{"compound": "Ag2 cluster adsorbed on monolayer MoS2", "system": "lowest form found, unreacted with the surface", "method": "r2SCAN+rVV10", "remark": "this method missed its lab check", "binding energy per atom against isolated adatoms (positive if bound) [eV]": 0.51, "energy to detach one atom as an isolated adatom [eV]": 1.02, "energy per atom relative to the bulk metal [eV]": 1.79, "binding energy per atom against free atoms (positive if bound) [eV]": 1.38}
{"compound": "α-quartz SiO2", "system": "Ir incorporated on the Si sublattice, charge 0, spin 3/2, about C1 symmetry", "method": "HSE06", "net spin on all the Ir atoms [electrons]": 1.90, "net spin on all the O atoms [electrons]": 1.06, "net spin on all the Si atoms [electrons]": 0.04}
{"compound": "gas-phase dissociative ionization e⁻ + Mo(MeCp)(CO)2(NO) → Mo(MeCp)(CO)(NO)⁺ + CO + 2 e⁻", "method": "B2GP-PLYP-D3(BJ)//ωB97X-D3(BJ)", "remark": "not checked against measurements; the double hybrid and the other functionals disagree; spin-contaminated", "thermochemical threshold energy at 0 K [eV]": 10.16}
{"compound": "sinoite (Si2N2O)", "system": "Fe incorporated on the Si sublattice, charge -1, spin 5/2, about C1 symmetry, nucleus: Fe with 1 O at 1.82 Å and 3 N at 1.89 to 1.91 Å, part of the defect and with the most spin", "method": "HSE06", "remark": "transition-metal guests' couplings missed their lab check; the orbital term is left out, and may be large", "isotropic ⁵⁷Fe hyperfine coupling a [MHz]": -16.4, "axial ⁵⁷Fe hyperfine coupling b (A∥ = a + 2b) [MHz]": -0.15}
{"compound": "gaseous SiFCl2(CH2CH2CH3)", "method": "ωB97X-D3(BJ)", "dipole moment [D]": 2.38}
{"compound": "Mo2N", "space_group": "I4_1/amd, tetragonal", "system": "freestanding 0.4-nm-thick (001)-oriented thin film, 6 atomic layers", "method": "PBEsol on rescaled r2SCAN geometries", "density of states at the Fermi level [states/(eV atom)]": 0.714}
{"compound": "SiO* dissociation to O* and Si* on Si-terminated IrSi(011) (indexed with b < a < c)", "method": "rev-vdW-DF2", "O-Si distance in the transition state (breaking bond) [Å]": 3.67, "magnitude of the transition state's imaginary frequency (rigid slab) [cm-1]": 76, "net Bader charge on the adsorbate in the transition state [e]": -0.41, "zero-point correction to the forward barrier [eV]": -0.02}
{"compound": "amorphous In-Ga-Zn oxide (In:Ga:Zn = 2:1:3)", "system": "O atom (bonded to 2 In and 2 Zn; 3.36 Å from the defect) at an O vacancy holding one H (charge -1; as H on metal; the missing O was bonded to 2 In and 2 Zn; nearest metals Zn at 1.9 Å, In at 1.9 Å, Zn at 2.3 Å, In at 2.6 Å and Zn at 3.7 Å)", "method": "r2SCAN", "remark": "such values missed their lab check; a learned potential made the glass; it may ionize in a larger cell; metals trap two of the electrons, and in HSE06 such forms are almost never as stable as charge +1", "quadrupole coupling C_Q of ¹⁷O [MHz]": 1.91, "field-gradient asymmetry η": 0.75}